Computed values

Compound  System  Method  Remark  Isotropic ²⁹Si hyperfine coupling a [MHz]  Axial ²⁹Si hyperfine coupling b (A∥ = a + 2b) [MHz]
4H-SiC  Mg-B pair (Mg_Si–B_C), 4H polytype, charge 0, spin 1/2, on the hexagonal site of Si and the quasi-cubic site of C, about C1 symmetry, nucleus: Si with 4 C at 1.86 to 1.89 Å, 1.86 Å from the atom with the most spin, the lower in isotropic coupling's size of 2 such  HSE06  this charge is never the stable one; the isotropic part lacks core polarization  25.9  0.49